First-principles data

## Ba2Lu2Mn4O11 (Cmmm)
PBE+U results
unit cell dimension a: 8.110 angstrom
b: 15.40 angstrom
unit-cell parameter c: 3.813 angstrom

## Y2Sc3Al2N7 (R3m)
GGA-PBEsol results
unit cell dimension a: 3.171 angstrom
unit-cell parameter c: 54.25 angstrom
ρ: 4.900 g/cm³
average nearest-neighbour interatomic distance: 2.219 angstrom
min. Y–1NN distance: 2.338 angstrom
distance from yttrium to the furthest atom in its first coordination sphere: 2.344 angstrom

## trigonal LiNbO3, under uniaxial strain of -1.6% in the [0001] direction
GGA-PBEsol results
unit cell dimension a: 5.156 angstrom
unit-cell parameter c: 13.59 angstrom
ρ: 4.708 g/cm³
average nearest-neighbour interatomic distance: 1.918 angstrom
min. Nb–1NN distance: 1.885 angstrom
distance from niobium to the furthest atom in its first coordination sphere: 2.099 angstrom
measured: unstrained LiNbO3 (R3c): a = 5.147, c = 13.856 Å (298 K, stoichiometric composition, X-ray diffraction), density 4.64 g/cm³ (298 K)

## BaCaTi2O6 (P4/mmm), +4.5% biaxial strain in the (110) plane
r²SCAN results
unit cell dimension a: 3.972 angstrom
unit-cell parameter c: 8.201 angstrom
ρ: 4.749 g/cm³
average nearest-neighbour interatomic distance: 2.139 angstrom
min. O–1NN distance: 1.964 angstrom
distance from oxygen to the furthest atom in its first coordination sphere: 2.137 angstrom

## Al3 Cr1 O6 (R3), pressure: 6 GPa
GGA-PBE results
unit cell dimension a: 4.834 angstrom
unit-cell parameter c: 13.15 angstrom
ρ: 4.286 g/cm³
average nearest-neighbour interatomic distance: 1.873 angstrom
min. Cr–1NN distance: 1.959 angstrom
distance from chromium to the furthest atom in its first coordination sphere: 2.011 angstrom

## Ge1 O8 Sn3 (P2), under uniaxial strain of -1% in the [010] direction
GGA-PBEsol results
unit cell dimension a: 4.673 angstrom
b: 5.596 angstrom
unit-cell parameter c: 5.147 angstrom
ρ: 6.870 g/cm³
average nearest-neighbour interatomic distance: 1.962 angstrom
min. O–1NN distance: 1.883 angstrom

## CoNiCuAl3 (Pm), -1.5% biaxial strain in the (010) plane
GGA-PBEsol results
unit cell dimension a: 6.389 angstrom
b: 2.926 angstrom
unit-cell parameter c: 8.044 angstrom
ρ: 6.131 g/cm³
average nearest-neighbour interatomic distance: 2.463 angstrom
min. Al–1NN distance: 2.441 angstrom

## H8 Hf1 Ti1 V4 (I-4), pressure: 4 GPa
r²SCAN results
unit cell dimension a: 5.256 angstrom
unit-cell parameter c: 7.725 angstrom
ρ: 6.820 g/cm³
average nearest-neighbour interatomic distance: 1.805 angstrom
min. Hf–1NN distance: 2.003 angstrom
distance from hafnium to the furthest atom in its first coordination sphere: 2.022 angstrom

## B1 Fe3 Ni1 Sr1 (P6/mmm)
GGA-PBE results
unit cell dimension a: 5.257 angstrom
unit-cell parameter c: 6.945 angstrom

## PtNiSi2 (Pmc21), -1.5% uniaxial strain along [001]
GGA-PBE results
unit cell dimension a: 3.499 angstrom
b: 5.877 angstrom
unit-cell parameter c: 5.327 angstrom
ρ: 9.399 g/cm³
average nearest-neighbour interatomic distance: 2.337 angstrom
min. Ni–1NN distance: 2.318 angstrom

## Cd1 Hg1 Te3 Zn1 (P3m1)
GGA-PBEsol results
unit cell dimension a: 4.499 angstrom
unit-cell parameter c: 11.03 angstrom
ρ: 6.541 g/cm³
average nearest-neighbour interatomic distance: 2.721 angstrom

## Al1 Co1 (Cm)
GGA-PBEsol results
unit cell dimension a: 8.869 angstrom
b: 2.707 angstrom
unit-cell parameter c: 6.199 angstrom
ρ: 6.046 g/cm³
average nearest-neighbour interatomic distance: 2.427 angstrom
lattice angle β of the conventional cell: 107.9 degrees
measured: Al1 Co1 (cubic, Pm-3m): density 6.04 g/cm³ (theoretical density)

## Ge1 N2 O1 Si1 (Cm), under uniaxial strain of -1.2% in the [001] direction
GGA-PBEsol results
unit cell dimension a: 5.643 angstrom
b: 9.129 angstrom
unit-cell parameter c: 4.934 angstrom
ρ: 3.782 g/cm³
average nearest-neighbour interatomic distance: 1.710 angstrom
min. Si–1NN distance: 1.638 angstrom

## In1 O3 Sc1 (R3c), pressure: 20 GPa
GGA-PBEsol results
unit cell dimension a: 5.294 angstrom
unit-cell parameter c: 13.68 angstrom
ρ: 6.232 g/cm³
average nearest-neighbour interatomic distance: 2.012 angstrom
min. Sc–1NN distance: 1.999 angstrom
distance from scandium to the furthest atom in its first coordination sphere: 2.122 angstrom

## Al1 In1 N3 Y1 (P4mm), pressure: 12 GPa
GGA-PBEsol results
unit cell dimension a: 3.226 angstrom
unit-cell parameter c: 13.12 angstrom
ρ: 6.633 g/cm³
average nearest-neighbour interatomic distance: 2.110 angstrom
min. N–1NN distance: 2.007 angstrom
distance from nitrogen to the furthest atom in its first coordination sphere: 2.531 angstrom

## KLaO2 (R-3m), +3.6% biaxial strain in the (10-10) plane
DFT-LDA results
unit cell dimension a: 3.641 angstrom
unit-cell parameter c: 18.79 angstrom
ρ: 4.722 g/cm³
average nearest-neighbour interatomic distance: 2.507 angstrom
min. K–1NN distance: 2.814 angstrom
distance from potassium to the furthest atom in its first coordination sphere: 2.921 angstrom
measured: unstrained KLaO2 (α-NaFeO2 type, R-3m): a = 3.7, c = 18.71 Å (X-ray powder diffraction), density 4.68 g/cm³ (powder, directly measured, not X-ray density)

## Al1 Mo2 N4 W1 (Cm)
GGA-PBE results
unit cell dimension a: 12.33 angstrom
b: 3.087 angstrom
unit-cell parameter c: 5.851 angstrom
ρ: 7.602 g/cm³
average nearest-neighbour interatomic distance: 1.940 angstrom
lattice angle β of the conventional cell: 115.8 degrees

## Cu2 Ge1 (P63/mmc), pressure: 6 GPa
GGA-PBE results
unit cell dimension a: 4.183 angstrom
unit-cell parameter c: 5.226 angstrom
ρ: 8.375 g/cm³
average nearest-neighbour interatomic distance: 2.481 angstrom
⟨d_NN⟩ (Ge site, 11-fold coordination): 2.632 angstrom

## Sn2PI (Pmc21), -1.5% biaxial strain in the (100) plane
rev-vdW-DF2 results
unit cell dimension a: 4.133 angstrom
b: 4.997 angstrom
unit-cell parameter c: 11.86 angstrom
ρ: 5.358 g/cm³
average nearest-neighbour interatomic distance: 2.732 angstrom
min. Sn–1NN distance: 2.533 angstrom

## Br2 Ge1 I1 Rb1 (P4/mmm), pressure: 2 GPa
GGA-PBE results
unit cell dimension a: 5.424 angstrom
unit-cell parameter c: 5.784 angstrom
ρ: 4.340 g/cm³
average nearest-neighbour interatomic distance: 2.973 angstrom
min. Br–1NN distance: 2.712 angstrom
distance from bromine to the furthest atom in its first coordination sphere: 2.712 angstrom

## Au2 P2 Si1 (Cmcm), pressure: 1.5 GPa
r²SCAN results
unit cell dimension a: 3.135 angstrom
b: 11.19 angstrom
unit-cell parameter c: 11.07 angstrom
ρ: 8.282 g/cm³
average nearest-neighbour interatomic distance: 2.284 angstrom
min. P–1NN distance: 2.145 angstrom

## Na2TaNbO6 (R3)
GGA-PBEsol results
unit cell dimension a: 5.334 angstrom
unit-cell parameter c: 15.65 angstrom
ρ: 5.373 g/cm³
average nearest-neighbour interatomic distance: 1.999 angstrom
min. Ta–1NN distance: 1.914 angstrom
distance from tantalum to the furthest atom in its first coordination sphere: 2.094 angstrom

## Ba2ZrSnO6 (P4/mmm), -2.4% biaxial strain in the (110) plane
GGA-PBEsol results
unit cell dimension a: 5.832 angstrom
unit-cell parameter c: 4.072 angstrom
ρ: 6.966 g/cm³
average nearest-neighbour interatomic distance: 2.206 angstrom
min. Zr–1NN distance: 2.034 angstrom
distance from zirconium to the furthest atom in its first coordination sphere: 2.106 angstrom

## Al8Te2Se3S3 (Cm), -2.25% biaxial strain in the (100) plane
r2SCAN+D3(BJ) results
unit cell dimension a: 16.87 angstrom
b: 3.678 angstrom
unit-cell parameter c: 12.68 angstrom
ρ: 3.407 g/cm³
average nearest-neighbour interatomic distance: 2.401 angstrom
min. Al–1NN distance: 2.321 angstrom

## I1 O4 Rb1 (F-43m), pressure: 1.5 GPa
GGA-PBE results
unit cell dimension a: 8.232 angstrom
ρ: 3.291 g/cm³
min. Rb–1NN distance: 3.405 angstrom
distance from rubidium to the furthest atom in its first coordination sphere: 3.405 angstrom
relative volume change: -10.69 %
measured: I1 O4 Rb1 (tetragonal, I41/a) at ambient pressure: density 3.918 g/cm³ (given as specific gravity)

## As1 Ga1 In1 P1 (Pm)
GGA-PBEsol results
unit cell dimension a: 7.077 angstrom
b: 4.066 angstrom
unit-cell parameter c: 7.082 angstrom
ρ: 5.033 g/cm³
average nearest-neighbour interatomic distance: 2.445 angstrom
lattice angle β of the conventional cell: 109.9 degrees

## Hf3Zr3Ti2O16 (C2)
GGA-PBE results
unit cell dimension a: 11.52 angstrom
b: 5.072 angstrom
unit-cell parameter c: 10.11 angstrom
ρ: 7.158 g/cm³
average nearest-neighbour interatomic distance: 1.984 angstrom
lattice angle β of the conventional cell: 114.2 degrees

## Mo2 S8 Sn1 Ti1 (C2/m), (001) plane strained biaxially by +1.6%
r²SCAN results
unit cell dimension a: 11.98 angstrom
b: 6.752 angstrom
unit-cell parameter c: 7.394 angstrom
ρ: 4.039 g/cm³
average nearest-neighbour interatomic distance: 2.438 angstrom
min. S–1NN distance: 2.412 angstrom

## Na1 O6 Sb1 V2 (P4mm)
PBE+U results
unit cell dimension a: 5.339 angstrom
unit-cell parameter c: 4.824 angstrom

## In2SeS (Pmn21), -1.6% biaxial strain in the (001) plane
r²SCAN results
unit cell dimension a: 3.986 angstrom
b: 4.733 angstrom
unit-cell parameter c: 10.90 angstrom
ρ: 5.502 g/cm³
average nearest-neighbour interatomic distance: 2.571 angstrom
min. Se–1NN distance: 2.644 angstrom

## monoclinic NaOH (P21/m), (010) plane strained biaxially by +2.25%
GGA-PBEsol results
unit cell dimension a: 3.483 angstrom
b: 3.347 angstrom
ρ: 2.060 g/cm³
average nearest-neighbour interatomic distance: 1.422 angstrom
min. H–1NN distance: 0.978 angstrom
distance from hydrogen to the furthest atom in its first coordination sphere: 0.978 angstrom
measured: unstrained NaOH (Cmcm): density 2.03 g/cm³

## Al2 C3 Zr5 (R-3m), (0001) plane strained biaxially by -0.5%
GGA-PBEsol results
unit cell dimension a: 3.285 angstrom
unit-cell parameter c: 51.56 angstrom
ρ: 5.646 g/cm³
average nearest-neighbour interatomic distance: 2.419 angstrom
min. C–1NN distance: 2.234 angstrom
distance from carbon to the furthest atom in its first coordination sphere: 2.360 angstrom